Simulation summary

At the TPSSh level, Sr3CaSe8 in P2 (+2.4% uniaxial strain along [001], other dimensions held) shows a calculated smallest direct gap of 1.369 eV.